- wurtzite gallium(III) nitride, Ti_i center, charge +2, spin 1, about C3v symmetry, nucleus: Ga with 4 N at 1.90 to 2.03 Å and 1 Ti at 2.65 Å, 2.65 Å from the atom with the most spin, mean of 3 alike: DD-PBE0 on HSE06 geometries (remark: the isotropic part lacks core polarization) isotropic ⁶⁹Ga hyperfine coupling a -18.5 MHz, axial ⁶⁹Ga hyperfine coupling b (A∥ = a + 2b) -1.02 MHz